* orthorhombic W₂Co₂BAs (space group Pmn2₁), (100) facet, t_film = 3.4 Å: DFT (LDA) (remark: doubtful: it includes the strain energy of another functional's geometry) surface energy 3.05 J/m²
* orthorhombic LiZnSb (lithium zinc antimonide) (space group Pmmn), with +0.5% equibiaxial strain applied parallel to (100): WC density of states within about 0.4 eV of the Fermi level 0.107 states/eV per atom
* rhombohedral Pt₃PO₄F₃ (space group R3): DFT-PBE lattice constant a 11.57 Å, lattice constant c 4.687 Å
* monoclinic MnZnCl₄ (manganese zinc chloride) (space group C2/m), two-dimensional (2D) nanosheet, 2-layer stack: B3LYP electron affinity 3.42 eV
* cubic intermetallic KBa (space group Pm-3m): DFT-PBEsol (remark: doubtful) mean distance to the nearest neighbour 4.389 Å, mean distance from K to its 8 nearest neighbours 4.389 Å
* Sc6InN7 (space group C2/m), neutral N vacancy (site 2 of 4), 28-atom cell: DFT-PBEsol mean outward shift of the defect site's first shell of neighbours 0.044 Å, largest shift of a host atom 0.108 Å
* fluorite-type CoSi2 (space group Fm-3m): DFT-r2SCAN density of states within about 0.4 eV of the Fermi level 0.339 states/eV per atom
* tetragonal intermetallic W₄Ag (space group I4/mmm): DFT (LDA) density of states within about 0.2 eV of the Fermi level 0.885 states/eV per atom
* PbBr₂ (lead bromide), Sb incorporated on the Pb sublattice (Sb_Pb) in a sheet, 6.25% Sb substitution: DFT-HSE06 ionization potential 4.69 eV
* rhombohedral intermetallic Au₂CdHfSn₂ (space group R3m), (11-20) facet, t_film = 4.6 Å: revPBE work function 3.97 eV
* cubic MoNiSi (molybdenum nickel silicide) (space group F-43m): DFT-PBE volume 14.6 Å³ per atom
* C54 TiSi₂: DFT-PBEsol density of states within about 0.4 eV of the Fermi level 0.358 states/eV per atom
* ZrNb3C4 (space group R-3m), (11-20) surface, 6.4 Å film: DFT-PBE density of states within about 0.2 eV of the Fermi level 0.414 states/eV per atom
* rhombohedral Co₄SbAs₃S₄ (space group R3): MS2 (remark: doubtful: it includes the strain energy of another functional's geometry) energy of formation -0.56 eV per atom
* NaCl-type LuBi, (001) facet, t_film = 12.3 Å: WC work function 3.97 eV
* tetragonal Pt₅InSi (platinum indium silicide) (space group P4/mmm): DFT (LDA) lattice constant a 3.929 Å, lattice constant c 7.012 Å